Computed values

| compound | case | method | remark | EB(Al 2p3/2) (adsorbate-free surface E_vac = 0, calibrated to one experimental line) [eV] |
|---|---|---|---|---|
| clean α-Al2O3(0001) surface | surface Al atom (bonded to 3 O, and to Cl of the adsorbate; 0.4 Å above the adsorbate-free surface's top heavy atom; one of 3 alike) beside intact adsorbed GaCl3, at a coverage of 0.73/nm² | PBEsol ΔSCF on r²SCAN+rVV10 geometries | its lab check passed, but had no case like this; its calibration, in a metal, may not carry over | 78.95 |